formula & symmetry & functional & result \\
\hline
CsAgF3 & I4/mcm & PBEsol & D(E) averaged from about 0.2 eV below to about 0.2 eV above E_F 0.209 states/eV per atom \\
Sr3Ru2O7 & I4/mmm & LDA & magnetic moment 0.2 μ_B/atom \\